DFT results

diplatinum silicide [I4/mmm], free-standing (112) nanofilm (thickness 1.22 nm), 6 atomic layers thick, [11-1] transport direction, T = 300 K by PBEsol + non-self-consistent spin-orbit coupling on rescaled r²SCAN geometries (remark: not checked against measurements) → ballistic conductance per unit width for a Fermi level shift of -0.2 eV 7.80 G₀/nm, ballistic conductance per unit width for a Fermi level shift of -0.1 eV 7.77 G₀/nm, ballistic conductance per unit width for a Fermi level shift of +0.1 eV 7.36 G₀/nm, ballistic conductance per unit width for a Fermi level shift of +0.2 eV 8.85 G₀/nm
PtAl2 [Fm-3m], free-standing 1.46 nm thick (110) film, 7 atomic layers, 300 K, current along [001] by PBEsol + non-self-consistent spin-orbit coupling on rescaled r²SCAN geometries (remark: not checked against measurements) → ballistic electrical conductance per unit transverse length 9.98 G₀/nm, ballistic conductance normalised to cross-sectional area 0.530 ×10¹⁵ S/m², ballistic G/A as a fraction of the bulk value 0.610, electrical conductivity normalized to the bulk value for the same constant relaxation time 0.372
tantalum nitride [P-6m2], free-standing (0001) nanofilm (thickness 3.03 nm), thickness 21 atomic layers, two Ta-terminated surfaces, T = 300 K, I ∥ [1-100] by RPBE on rescaled r²SCAN geometries (remark: not checked against measurements; functionals differ widely on its moments) → ballistic electrical conductance per unit transverse length 9.48 G₀/nm, ballistic conductance normalised to cross-sectional area 0.240 ×10¹⁵ S/m², ballistic G/A as a fraction of the bulk value 5.82, electrical conductivity normalized to the bulk value for the same constant relaxation time 5.14
ScAl [Pm-3m], free-standing 4.06 nm thick (110) film, 17 atomic layers, 300 K, current along [1-10] by RPBE on rescaled r²SCAN geometries (remark: not checked against measurements) → ballistic electrical conductance per unit transverse length 19.0 G₀/nm, ballistic conductance normalised to cross-sectional area 0.358 ×10¹⁵ S/m², ballistic G/A as a fraction of the bulk value 0.924, electrical conductivity normalized to the bulk value for the same constant relaxation time 0.772
NbAs [I41md], free-standing 1.81 nm thick (112) film, 16 atomic layers, unlike faces with the top one Nb-terminated, 300 K, current along [11-1] by RPBE on rescaled r²SCAN geometries (remark: not checked against measurements; functionals differ widely on its moments) → ballistic electrical conductance per unit transverse length 3.56 G₀/nm, ballistic conductance normalised to cross-sectional area 0.151 ×10¹⁵ S/m², ballistic G/A as a fraction of the bulk value 4.74, electrical conductivity normalized to the bulk value for the same constant relaxation time 2.34, majority-spin ballistic conductance fraction G_maj/(G_maj + G_min) 53 %
iridium monosilicide [Pnma], free-standing (101) nanofilm (thickness 0.83 nm), 12 atomic planes, Ir termination top and bottom, bulk-truncated d_12(Ir–Si) = 0.21 Å, 300 K, I ∥ [10-1] by PBEsol on rescaled r²SCAN geometries (remark: not checked against measurements; functionals differ widely on its moments) → ballistic conductance per unit width for a Fermi level shift of -0.2 eV 3.54 G₀/nm, ballistic conductance per unit width for a Fermi level shift of -0.1 eV 3.92 G₀/nm, ballistic conductance per unit width for a Fermi level shift of +0.1 eV 4.04 G₀/nm, ballistic conductance per unit width for a Fermi level shift of +0.2 eV 4.22 G₀/nm
Pt [Fm-3m], free-standing 1.13 nm thick (111) film, 5 atomic layers, with 7.5 N atoms/nm² adsorbed in an ordered layer on the top face, 300 K, current along [10-1] by r²SCAN on rescaled PBEsol geometries (remark: not checked against measurements) → ballistic conductance per unit width for a Fermi level shift of -0.2 eV 18.7 G₀/nm, ballistic conductance per unit width for a Fermi level shift of -0.1 eV 19.4 G₀/nm, ballistic conductance per unit width for a Fermi level shift of +0.1 eV 15.7 G₀/nm, ballistic conductance per unit width for a Fermi level shift of +0.2 eV 13.4 G₀/nm
Ni2Al3 [P-3m1], free-standing (11-20) nanofilm (thickness 1 nm), 5 atomic layers thick, [1-100] transport direction, T = 300 K by PBEsol on rescaled r²SCAN geometries (remark: not checked against measurements) → ballistic conductance per unit width for a Fermi level shift of -0.2 eV 8.71 G₀/nm, ballistic conductance per unit width for a Fermi level shift of -0.1 eV 8.36 G₀/nm, ballistic conductance per unit width for a Fermi level shift of +0.1 eV 6.78 G₀/nm, ballistic conductance per unit width for a Fermi level shift of +0.2 eV 7.07 G₀/nm
ruthenium aluminide [Pm-3m], free-standing (110) nanofilm (thickness 4.01 nm), 19 atomic layers thick, [001] transport direction, T = 300 K by PBEsol on rescaled r²SCAN geometries (remark: not checked against measurements; a slightly lower magnetic state may exist) → ballistic conductance per unit width for a Fermi level shift of -0.2 eV 65.2 G₀/nm, ballistic conductance per unit width for a Fermi level shift of -0.1 eV 65.6 G₀/nm, ballistic conductance per unit width for a Fermi level shift of +0.1 eV 58.5 G₀/nm, ballistic conductance per unit width for a Fermi level shift of +0.2 eV 52.1 G₀/nm
TiSi2 [Cmcm], free-standing 4.96 nm thick (010) film, 36 atomic layers, both faces Si-terminated and cut 1.99 Å above the next Ti layer, 300 K, current along [001] by r2SCAN (remark: not checked against measurements) → ballistic electrical conductance per unit transverse length 25.9 G₀/nm, ballistic conductance normalised to cross-sectional area 0.405 ×10¹⁵ S/m², ballistic G/A as a fraction of the bulk value 1.08, electrical conductivity normalized to the bulk value for the same constant relaxation time 0.994
cobalt [P6_3/mmc], free-standing (0001) nanofilm (thickness 1.19 nm), 6 atomic layers thick, top surface covered by an ordered nitrogen overlayer at 9.6 atoms nm⁻², T = 300 K, current ∥ [11-20] by RPBE on rescaled PBEsol geometries (remark: not checked against measurements) → ballistic electrical conductance per unit transverse length 13.5 G₀/nm, ballistic conductance normalised to cross-sectional area 0.857 ×10¹⁵ S/m², ballistic G/A as a fraction of the bulk value 0.804, electrical conductivity normalized to the bulk value for the same constant relaxation time 0.557, majority-spin ballistic conductance fraction G_maj/(G_maj + G_min) 42 %
PtAl [P2_13], free-standing (100) nanofilm (thickness 0.73 nm), 6-atomic-layer slab, Al/Pt termination on both sides, each cleaved 0.92 Å above the next Al/Pt layer, in-plane current along the less conductive <100> direction at 300 K by RPBE on rescaled r²SCAN geometries (remark: not checked against measurements) → ballistic conductance per unit width for a Fermi level shift of -0.2 eV 4.07 G₀/nm, ballistic conductance per unit width for a Fermi level shift of -0.1 eV 4.11 G₀/nm, ballistic conductance per unit width for a Fermi level shift of +0.1 eV 5.00 G₀/nm, ballistic conductance per unit width for a Fermi level shift of +0.2 eV 4.99 G₀/nm
copper dialuminide [I4/mcm], free-standing (101) nanofilm (thickness 0.75 nm), 12 atomic layers, Al termination top and bottom, bulk-truncated d_12(Al–Cu) = 0.34 Å, ordered Cl adatoms (4.3 nm⁻²) on the top face only, 300 K, I ∥ [1-1-1] by RPBE on rescaled r²SCAN geometries (remark: not checked against measurements) → ballistic conductance per unit width for a Fermi level shift of -0.2 eV 4.77 G₀/nm, ballistic conductance per unit width for a Fermi level shift of -0.1 eV 5.05 G₀/nm, ballistic conductance per unit width for a Fermi level shift of +0.1 eV 5.28 G₀/nm, ballistic conductance per unit width for a Fermi level shift of +0.2 eV 4.37 G₀/nm
ditungsten nitride [I4_1/amd], free-standing (001) nanofilm (thickness 1.18 nm), 18 atomic layers, W planes terminating both faces, slab boundary 0.14 Å above the next N layer, 300 K, current along the in-plane ⟨100⟩ axis of lower conductance by PBEsol on rescaled r²SCAN geometries (remark: not checked against measurements) → ballistic electrical conductance per unit transverse length 8.91 G₀/nm, ballistic conductance normalised to cross-sectional area 0.588 ×10¹⁵ S/m², ballistic G/A as a fraction of the bulk value 0.641, electrical conductivity normalized to the bulk value for the same constant relaxation time 0.451
tantalum carbide [Fm-3m], free-standing (100) nanofilm (thickness 0.22 nm), 1 monolayer, 300 K, transport along [011] by r2SCAN (remark: not checked against measurements; magnetic here, unlike the bulk, perhaps spuriously) → ballistic conductance per unit width for a Fermi level shift of -0.2 eV 1.42 G₀/nm, ballistic conductance per unit width for a Fermi level shift of -0.1 eV 1.34 G₀/nm, ballistic conductance per unit width for a Fermi level shift of +0.1 eV 0.951 G₀/nm, ballistic conductance per unit width for a Fermi level shift of +0.2 eV 0.844 G₀/nm
HfN [Fm-3m], free-standing 2.25 nm thick (100) film, 10 atomic layers, 300 K, current along [011] by RPBE on rescaled r²SCAN geometries (remark: not checked against measurements) → ballistic electrical conductance per unit transverse length 29.8 G₀/nm, ballistic conductance normalised to cross-sectional area 1.01 ×10¹⁵ S/m², ballistic G/A as a fraction of the bulk value 0.895, electrical conductivity normalized to the bulk value for the same constant relaxation time 0.789
NbP [I41md], free-standing 1.09 nm thick (112) film, 10 atomic layers, unlike faces with the top one Nb-terminated, with 3.4 F atoms/nm² adsorbed in an ordered layer on the top face, 300 K, current along [1-10] by PBEsol + non-self-consistent spin-orbit coupling on rescaled r²SCAN geometries (remark: not checked against measurements; functionals differ widely on its moments) → ballistic electrical conductance per unit transverse length 3.21 G₀/nm, ballistic conductance normalised to cross-sectional area 0.229 ×10¹⁵ S/m², ballistic G/A as a fraction of the bulk value 3.55, electrical conductivity normalized to the bulk value for the same constant relaxation time 1.62, ballistic conductance ratio G/G_clean (same crystallographic direction) 0.870
palladium monosilicide [Pnma], free-standing (010) nanofilm (thickness 0.86 nm), 5 atomic layers thick, [001] transport direction, T = 300 K by PBEsol + non-self-consistent spin-orbit coupling on rescaled r²SCAN geometries (remark: not checked against measurements) → ballistic electrical conductance per unit transverse length 3.77 G₀/nm, ballistic conductance normalised to cross-sectional area 0.340 ×10¹⁵ S/m², ballistic G/A as a fraction of the bulk value 0.737, electrical conductivity normalized to the bulk value for the same constant relaxation time 0.369
molybdenum phosphide [P-6m2], free-standing (0001) nanofilm (thickness 1.11 nm), 7 atomic layers thick, Mo-terminated top and bottom, top side covered with 5.5 ordered Cl adatoms per nm², current in the [1-100] direction at 300 K by r2SCAN (remark: not checked against measurements; the adsorbed atoms are so close that they probably repel and overlap) → ballistic electrical conductance per unit transverse length 8.45 G₀/nm, ballistic conductance normalised to cross-sectional area 0.588 ×10¹⁵ S/m², ballistic G/A as a fraction of the bulk value 0.991, electrical conductivity normalized to the bulk value for the same constant relaxation time 0.455, ballistic conductance ratio G/G_clean (same crystallographic direction) 1.02
Al2Sc [Fd-3m], free-standing (100) nanofilm (thickness 1.83 nm), 19-layer slab, both surfaces Al-terminated, T = 300 K, transport along the higher-conductance in-plane <110> direction by r2SCAN (remark: not checked against measurements) → ballistic electrical conductance per unit transverse length 8.50 G₀/nm, ballistic conductance normalised to cross-sectional area 0.360 ×10¹⁵ S/m², ballistic G/A as a fraction of the bulk value 0.663, electrical conductivity normalized to the bulk value for the same constant relaxation time 0.465
Al3Ir [P6_3/mmc], free-standing (10-10) nanofilm (thickness 0.46 nm), thickness 4 atomic layers, two Al-terminated surfaces, T = 300 K, I ∥ [1-210] by RPBE on rescaled r²SCAN geometries (remark: not checked against measurements; partly reconstructed from the ideal cut) → ballistic electrical conductance per unit transverse length 3.52 G₀/nm, ballistic conductance normalised to cross-sectional area 0.583 ×10¹⁵ S/m², ballistic G/A as a fraction of the bulk value 2.25, electrical conductivity normalized to the bulk value for the same constant relaxation time 2.22